Simulation summary

Task: estimate the r2SCAN result for interstitial H near the interface of nitrided SiO2 on the polar faces of 4H-SiC (1.9 Å into the amorphous SiO2 from interface 1, the Si face, (0001), of 4H-SiC against nitrided SiO2, bonded to 1 N at charge +1, bonded to 1 Si at charge -1) (remark: one site in one model; one charge is only metastable; the same calculation in HSE06 missed its lab check).
Answer: +1/0 CTL referenced to the 4H-SiC VBM 3.17 eV

Task: estimate the HISS result for an O vacancy near the Al2O3/4H-SiC(0001) interface (4.8 Å deep in a-Al2O3 on Si-face 4H-SiC (0001), interface 1, 4 Al neighbours) (remark: one site in one model; a lower structure may be missing; the same calculation in HSE06 missed its lab check).
Answer: +2/0 CTL referenced to the 4H-SiC VBM 2.02 eV